Calculated properties

| crystal | space group | case | functional | remark | CQ(⁶⁹Ga) [MHz] | site spin magnetisation (Voronoi-cell integration) [electrons] |
|---|---|---|---|---|---|---|
| β-gallium oxide | - | oxygen-site bromine (Br_O), charge +2, spin 1/2, on the O site with 3 Ga at a mean 1.91 Å, about C1 symmetry, nucleus: Ga with 5 O at 1.90 to 2.07 Å and 1 Br at 2.49 Å, 3.83 Å from the atom with the most spin | PBEsol on HSE06 geometries | this charge is never the stable one | -8.75 | 0.000 |
| wurtzite GaN | P63mc | Be on Ga's site next to Mn on Ga's site, charge +1, spin 1, about Cs symmetry, nucleus: Ga with 4 N at 1.92 to 2.04 Å, 3.19 Å from the atom with the most spin, mean of 2 alike | DD-PBE0 on HSE06 geometries | - | 27.7 | 0.009 |